crystal, symmetry, theory, result
NpGa₄, Imma, r2SCAN, Ga 4p PDOS per atom integrated over occupied states 1.8; centroid of the occupied Ga 4p PDOS (EF = 0) -3.54 eV
C₂₆H₁₀F₈, P1̄, r²SCAN+rVV10, C 2p PDOS per atom integrated over occupied states 2.6; occupied C 2p band center relative to the valence band maximum -5.37 eV; H 1s PDOS per atom integrated over occupied states 0.7; occupied H 1s band center relative to the valence band maximum -6.02 eV; F 2p PDOS per atom integrated over occupied states 5.1; occupied F 2p band center relative to the valence band maximum -6.86 eV